Calculated properties

Compound & Space group & System & Functional & Result \\
\hline
TaNbAsP3 & Cm & - & r2SCAN & a 8.975 angstrom; unit-cell parameter b 3.315 angstrom; c 7.628 angstrom; D_calc 7.378 g/cm3; nearest-neighbor distance averaged over all atoms 2.502 angstrom; conventional unit-cell parameter β 118.8 degrees \\
monoclinic Ga2Al3As5 & Cm & -2.4% uniaxial strain along [100] & HSE06 & a 13.01 angstrom; unit-cell parameter b 4.031 angstrom; c 9.826 angstrom; D_calc 4.368 g/cm3; nearest-neighbor distance averaged over all atoms 2.433 angstrom; shortest Al nearest-neighbour distance 2.431 angstrom \\